one V atom on free-standing pristine monolayer 1T-PtSe2 was studied in RPBE on r²SCAN+rVV10 geometries (remark: not checked against measurements), where its barrier to cross the sheet from its most stable binding site equals 1.78 eV. surface decomposition of SiBr$_{2}$Cl* to SiBrCl* + Br* on the Si termination of tetragonal-phase MoSi$_{2}$(112) was studied in rev-vdW-DF2 (remark: not checked against measurements), where its reaction energy E$_{rxn}$, non-interacting separate adsorbates equals -0.39 eV. Within LAK + Landauer transport, the bcc Mo(110) / D513 Ni2Al3(11-20) junction (layers listed bottom to top, 9:2 commensurate supercell, up to 1.9% strain, close-packed directions misaligned by 12° between successive crystals) (remark: the same calculation in r2SCAN missed its lab check on sharp joins of pure metals; an idealized interface) is found to have an areal resistance of 2.28 fΩ m², a mean electron reflection probability for incidence from the lower Mo of 74.5 %, a mean electron reflection probability, upper Ni$_{2}$Al$_{3}$ side of 51.1 % and an area-normalised Landauer conductance, G/A of 0.2757 ×10¹⁵ S/m². Within r²SCAN ΔSCF on r²SCAN+rVV10 geometries, an N atom (in C4H14HfN3; bonded to 2 C and Hf; one of 2 alike) of the adsorbed product of the step N-Hf(NMe2)3* + NH3 → N-Hf(NH2)(NMe2)2* + HNMe2 (earlier: Hf(NMe2)4 binds at N-H and loses NMe2 as HNMe2) on β-Si$_{3}$N$_{4}$ (0001) facet functionalized with NH$_{2}$ at 6.0/nm² and NH at 6.0/nm² (0.67 nm⁻² coverage) (remark: not checked against measurements; the product may have lower forms) is found to have a N 1s core-level shift with respect to N bound to 2 C and Hf in gas-phase Hf(NMe2)4 of -1.83 eV, a N 1s binding-energy shift excluding final-state relaxation (reference: N bonded to 2 C and Hf in the gas-phase Hf(NMe2)4 precursor) of -1.04 eV and a part of the N 1s core-level shift arising from screening of the core hole, referenced to N bonded to 2 C and Hf in tetrakis(dimethylamino)hafnium vapor of -0.79 eV. An ordered monolayer of the sulfonic acid C8H18O3S (R-SO3H → RSO3* + H*, R = octyl, H* on a surface anion) on bare monoclinic WO3(001) was studied in r²SCAN+rVV10 on rev-vdW-DF2 geometries (remark: this kind of calculation missed its lab check; at one density or more, protons moved, so the layer isn't quite the equation's product), where its surface coverage giving the lowest energy per molecule, out of 1.84 and 3.69 equals 3.69 molecules/nm². Within optB88-vdW//r²SCAN+rVV10, the reaction ZrCl4 → ZrCl3* + Cl* at a full inhibitor layer of butanethiol (bound by BuSH → C4H9* + S* + ½ H2; 2.7 per nm²) on clean (110) facet of W (surface cell area 1.48 nm²) (remark: not checked against measurements; the inhibitors move aside, over an unknown barrier; the top may be a constrained point on the way into the layer) is found to have a ΔE$_{TS}$ (vs. separated reactants) of -0.45 eV. Within DFT (r2SCAN), magnesium incorporated on the aluminum sublattice (Mg$_{Al}$) in α-aluminum fluoride is found to have a no. of unpaired electrons for defect charge 0 of 1 and a no. of unpaired electrons for defect charge -1 of 0.0. wurtzite-type AlN ((0001) epitaxial film, biaxial strain of -2%, spatially uniform P reversal passing through hexagonal BN-like layers) was studied in DFT (r2SCAN) (remark: not checked against measurements), where its polarization reversal barrier equals 611.4 meV per formula unit. Within r²SCAN+rVV10 with HSE06 band edges, zinc incorporated on the tungsten sublattice (Zn$_{W}$) in 2H-tungsten diselenide is found to have a (0/-1) level relative to the valence band maximum of 0.38 eV, a (0/-1) level's depth below the conduction band minimum of 1.12 eV, a (-1/-2) level relative to the valence band maximum of 1.11 eV and a (-1/-2) level's depth below the conduction band minimum of 0.39 eV. gaseous Co(C2H4)⁻ (triplet, anion of: (ethylene)cobalt) was studied in B2GP-PLYP-D3(BJ)//ωB97X-D3(BJ) (remark: the singlet is spin-contaminated, so the true gap may differ much; a ground state's spin is unsure), where its relative electronic energy of the singlet (triplet = 0) equals -0.16 eV. Within RPBE//rev-vdW-DF2, the reaction Ti(NH2)CpCl* → TiCpCl* + NH2* on N/Ti-terminated TiN(100) is found to have a transition-state energy relative to the adsorbed reactant of 1.21 eV. Within r²SCAN + Boltzmann transport with a constant mean free path, Al$_{2}$Pd$_{5}$Y [I4/mmm] (at the r2SCAN equilibrium geometry) (remark: this method missed its lab check; the mean Hall coefficient's sign depends on the scattering that is assumed; the bands' parts of the mean Hall coefficient nearly cancel, so unequal scattering could change even its sign; so anisotropic that a polycrystal's value can lie far from the mean) is found to have an ordinary Hall effect (OHE) coefficient in a weak a-axis magnetic field at 295 K (negative for electrons) of 0.072 ×10⁻¹⁰ m³/C, a low-field ordinary R$_{H}$ (295 K, H ∥ c) of 2.17 ×10⁻¹⁰ m³/C and a 295 K ordinary Hall coeff. (low field, avg. over directions, − for electrons, + for holes) of 0.771 ×10⁻¹⁰ m³/C. water attack on cluster-modeled SiGe (Si(GeH$_{3}$)F$_{2}$-GeH$_{3}$) with Si-Ge bond rupture in aqueous solution (model with 3 extra explicit waters, reacting associatively in pure water) was studied in PBE0-D3(BJ)/SMD//B3LYP-D4 (remark: this method missed its lab check; in ωB97M-V/SMD it lies below a neighboring minimum, so is no barrier from that side), where its relative free energy of TS3 (2 H transfers, 25 °C, isolated reactants = 0) equals 35.9 kJ mol⁻¹. SiCl$_{4}$ on Ge(100)-(2×1) with each dimer atom capped by a single Cl (adsorbed as the whole molecule, 0.78 per square nanometre) was studied in HSE06-D3//r²SCAN+rVV10 (remark: not checked against measurements), where its E$_{ads}$ (negative for stable adsorption) equals -0.35 eV. the gas-phase dissociative electron attachment e⁻ + SeMe(NHMe) → SeMe⁻ + NHMe was studied in CCSD(T)//ωB97X-D3(BJ) (remark: not checked against measurements), where its thermochemical threshold at 0 K equals 0.52 eV. Within CCSD(T)//PBE0-D3(BJ), the gas-phase reaction Zr(NMe2)3(OiPr) → Zr(NMe2)3(OH) + propene (remark: not checked against measurements) is found to have an enthalpy change of the reaction at 298 K of 69.5 kJ mol⁻¹. interstitial F in amorphous In-Ga-Zn-O with an In:Ga:Zn atomic ratio of 10:1:1 (fluoride site at q = -1, bond lengths F–Zn 1.98 Å, F–In 2.22 and 2.54 Å, Fermi level at the CBM, relative to ½F$_{2}$) was studied in HSE06 (relaxed in HSE06) (remark: a learned potential made the glass; not checked against measurements; one site in one model), where its charged-state formation energy (q = -1) equals -3.02 eV. the aqueous half-reaction [Cu(C2F3O2)(H2O)5]⁺ + e⁻ ⇌ [Cu(C2F3O2)(H2O)3] + 2 H2O (ligand, in any protonation state: trifluoroacetate) was studied in ωB97M-V/SMD//B3LYP-D4 with 12 explicit outer waters (remark: the method's mean absolute error on like measurements is 0.19 V), where its standard-state reduction potential referenced to SHE equals 0.05 V. Within r²SCAN+rVV10, In on Sb's site in orthorhombic Sb2Se3 [Pnma] (on the 4c site with 5 Se neighbours at a mean 2.84 Å) (remark: this charge state isn't settled) is found to have a Bader charge on In for defect charge state q = -2 of 0.71 e. the gas-phase dissociative electron attachment e⁻ + AsMe2(SMe) → AsMe2 + SMe⁻ was studied in ωB97M-V//ωB97X-D3(BJ) (remark: not checked against measurements), where its thermochemical threshold at 0 K equals 0.79 eV. The etch step (*O)2SiF(OH) + HF(g) → (*O)SiF2(OH) + *OH (HF breaking the Si-O back bond) on α-quartz SiO2(0001) with 9.7 geminal silanols per nm² (1.44 nm² cell) was studied in r²SCAN+rVV10, where its Si-F distance of the newly formed bond in the product equals 1.58 Å and its O-H distance of the newly formed bond in the product equals 0.96 Å. Ca-Hf co-doped wurtzite GaN with 4.17% Ca and 4.17% Hf on the cation sites (fully relaxed, one Ga$_{44}$Ca$_{2}$Hf$_{2}$N$_{48}$ SQS, uniform switching through the layered hexagonal (P6_3/mmc) structure) was studied in r²SCAN+rVV10, where its saddle-point volume per cation site equals 22.77 Å^3, its lattice parameter ratio c/a of the transition-state structure equals 1.398 and its computed band gap E$_{g}$ (at the transition state) equals 1.8 eV. antipolar Pbca HfO$_{2}$ with cation-site fractions of 12.5% W and 6.25% compensating vacancies (fully relaxed, single Hf$_{26}$W$_{4}$O$_{64}$ SQS) was studied in r²SCAN+rVV10, where its volume/cation equals 32.47 Å^3. the gas-phase reaction ZrCp(OMe)3 → ZrCp(OMe)2 + OMe was studied in a collision-limit estimate on PBE0-D3(BJ) (remark: not checked against measurements), where its log10 of the upper-bound first-order rate constant (s⁻¹) in the high-pressure limit at 200 °C equals -27.1, its log10 of the upper-bound first-order rate constant (s⁻¹) in the high-pressure limit at 300 °C equals -19.0 and its log10 of the upper-bound first-order rate constant (s⁻¹) in the high-pressure limit at 400 °C equals -13.2.